Calculated properties

We ran r²SCAN on Ba in #70 and found that its average QTAIM atomic volume of Ba is 65.7 Å^3. We ran r²SCAN on ScTi$_2$InC in #123 and found that its average QTAIM atomic volume of Sc is 10.8 Å^3, its average QTAIM atomic volume of Ti is 11.9 Å^3, its average QTAIM atomic volume of In is 31.3 Å^3 and its average QTAIM atomic volume of C is 15.4 Å^3. We ran r²SCAN on La$_5$RhZn$_2$ in #55 and found that its average QTAIM atomic volume of La is 27.6 Å^3, its average QTAIM atomic volume of Rh is 33.2 Å^3 and its average QTAIM atomic volume of Zn is 32.2 Å^3. When WPt9Zn2 in P4/mmm is calculated with r²SCAN, the average QTAIM atomic volume of W is 12.3 Å^3, the average QTAIM atomic volume of Pt is 16.3 Å^3 and the average QTAIM atomic volume of Zn is 10.0 Å^3.